Formula; Case; Functional; Remark; Infrared intensity (per cell, summed over both in-plane directions) [km/mol]
(101) surface of α-cristobalite SiO2 with 4.9 Q³ silanols/nm²; band of the antisymmetric C-H stretch of CH3 bonded to Al (4 modes per cell) at the reacting site after the step Hf-O-H* + AlMe3 → Hf-O-AlMe2* + CH4 (earlier: HfCl4 binds at O-H and loses Cl as HCl, then H2O replaces the grafted group's Cl with OH, releasing HCl (three times)), cell area 1.6 nm²; DFT (PBEsol); "not checked against measurements; the product may have lower forms; rough, from few k-points"; 42